## zircon-type HfO4Si, zirconium on the silicon site (ZrSi), in the growth that favours it most
r2SCAN with HSE06 band edges results
formation energy with Fermi level at valence band top (charge -4): 30.09 eV